HSE06 gives a (10-11)-oriented hexagonal Y2O3 surface (space group P-3m1, #164) (16.6 Å film) an E_vac − E_CBM of 1.08 eV. Measurements on Y2O3 (Ia-3) find an electron affinity of 1.84 eV.